samarium gallium sulfide (Sm3GaS6) (space group Cmc2_1) was studied in r²SCAN, where its shear modulus μ equals 30 GPa and its Young's modulus equals 79 GPa.
calcium copper germanide (CaCu6Ge2) (space group P4/mmm) (compare: mixture) was studied in RPBE against the same mixture relaxed again, where its RPBE formation energy with respect to the mixture of competing phases equals 40 meV atom⁻¹.
silver magnesium fluoride (AgMgF3) (space group R-3c) was studied in HSE06, where its computed E_gap equals 4.28 eV.
Within G0W0 with spin-orbit coupling, barium lead titanium oxide (BaPbTi2O6) (space group Amm2) is found to have a computed E_gap of 3.63 eV.
Within r²SCAN, Na3Ba9Rh2 (space group P-3m1) is found to have a shear modulus μ of 6 GPa and a Young's modulus of 15 GPa.
Within the study of a molecule's splitting in DFT (r2SCAN, on a path from the gas that only a learned potential relaxed), the (01-12) face of Ti8C3N2 (space group R-3m) (remark: on the Ti2C side of (01−12)) is found to have a DFT-r2SCAN reaction barrier for H2 dissociation starting from the free molecule and clean surface of 0 eV.
Hg3Bi4Sb2 (space group P-1) was studied in r2SCAN+rVV10, where its elongation of the equilibrium crystal shape equals 1.14, its particle flatness (Wulff model) equals 1.06, its Wulff area ratio A_{hkl}/A_total for the dominant form equals 18 %, its mean specific surface energy of the Wulff polyhedron equals 0.457 J/m^2, its ΔEf (5 nm particle) equals 0.162 eV atom⁻¹ and its particle sphericity from the Wulff construction equals 0.94.
Within r2SCAN+rVV10, cadmium gallium oxide spinel is found to have a net magnetization of 0.00 Bohr magnetons per atom.